We ran r²SCAN on Ge on Si's site next to N on Si's site in diamond cubic Si in Fd-3m (charge 0, C3v symmetry) and found that its mean bond length d_N–Si from the defect N to its 3 nearest Si atoms (64-atom host supercell, 1×1×1 k-mesh) is 1.856 Å and its net integrated spin magnetization is 1 Bohr magnetons.